Calculated properties

DFT-PBEsol predicts that the hcp Ag(0001) surface (7.1 Å thick layer) has a surface energy of 0.98 J/m2. Measurements on Ag (Fm-3m) find a mean surface energy of 1.14 J/m² (crystal-vapor).
PET-MAD-S 1.6 (machine-learned potential) predicts that the (100) surface of YNi2B2C (space group I4/mmm) (7.1 Å film) has a surface energy of 2.29 J/m2.
optB88-vdW predicts that the (010) surface of TaNbP2 (space group Pc) (9.4 Å film) (remark: doubtful: it includes the strain energy of another functional's geometry) has a surface energy of 2.47 J/m2.
r2SCAN+rVV10 gives the (001) surface of TiCu2 (space group Cmcm) (10.9 Å film) (remark: doubtful: it includes the strain energy of another functional's geometry) a surface energy of 2.03 J/m2.